non-crystalline SiO₂ with 4.1 surface OH groups per square nanometer, reaction O-H* + Hf(NMe2)4 → O-Hf(NMe2)3* + HNMe2 (Hf(NMe2)4 = tetrakis(dimethylamido)hafnium) at a full inhibitor layer of butyltrihydroxysilane (bound by Si(nBu)(OH)3 + H* → SiC4H11O2* + H2O; 2.8 per nm²), lateral cell area: 1.45 nm² by HSE06-D3(BJ)//r2SCAN+rVV10 (remark: not checked against measurements; an unconfirmed saddle; one patch of a glass that a learned potential made; the slab has a lower form) → ΔE‡ relative to the separated reactants -0.36 eV, Ea from the adsorbed state 0.94 eV